DFT results

Compound & Space group & Case & Functional & Remark & Highest spin magnetic moment among all atomic sites [μB] \\
\hline
ZnNi₂SrF₈ & Cmmm, no. 65 & - & HSE06 & - & 1.805 \\
gadolinium orthoniobate & P2/c, no. 13 & - & r2SCAN & - & 6.932 \\
ErSF(100) surface & P4/nmm, no. 129 & thickness t = 3.7 Å & v2-sregTM & not the ground state & 2.919 \\
PbFCl-type NdSF & - & - & PBEsol+U & - & 2.853 \\
VCr₃MgS₈ & R3m, no. 160 & - & PBEsol & - & 2.664 \\
SnZr₂HfSe₈ & P3̄m1, no. 164 & substitutional vanadium on the Hf site, 1 in every 4 substituted & DSH & - & 1.466 \\
wurtzite-derived Mg₂PN₃ & - & Re_Mg, 1 in every 16 substituted & HISS & doubtful: differences from other cells or methods may come from unequal k-meshes, smearings or other settings & 1.611 \\
MoTlOCl4 & C2 & sheet, 2 layers & LDA & doubtful & 0.533 \\
VAgBaTe₃(100) surface & P2₁/m, no. 11 & thickness t = 7.8 Å & HSE06 & - & 2.264 \\
NiSrF₄ & - & (010)-oriented slab, approximately 7 Å thick, indexed in the ordered unit cell, with Br on the outermost F sites & HSE06 & - & 1.749 \\
melilite-type CuSr₂Si₂O₇ & - & - & PBEsol & - & 0.622 \\
antiperovskite CuCo₃N & - & - & HSE06 & - & 1.875 \\